| formula | symmetry | system | functional | remark | ⁴⁵Sc isotropic hfc constant [MHz] | b(⁴⁵Sc) (where A_∥ = a + 2b) [MHz] |
|---|---|---|---|---|---|---|
| monoclinic HfO2 | P21/c | Sc on Hf's site next to W on Hf's site, charge 0, spin 1/2, about C1 symmetry, nucleus: Sc with 7 O at 2.05 to 2.31 Å, part of the defect, 3.26 Å from the atom with the most spin | DD-PBE0 on HSE06 geometries | transition-metal guests' couplings missed their lab check | 9.32 | 1.01 |
| wurtzite GaN | P63mc | Mn on Ga's site next to Sc on Ga's site, charge +1, spin 3/2, about Cs symmetry, nucleus: Sc with 4 N at 2.04 to 2.12 Å, part of the defect, 3.16 Å from the atom with the most spin | DD-PBE0 on HSE06 geometries | transition-metal guests' couplings missed their lab check | 2.75 | 0.65 |